Calculated properties

MgGeN2 in Pca21
functional: r2SCAN+rVV10
shear modulus: 90 GPa
Young's modulus: 228 GPa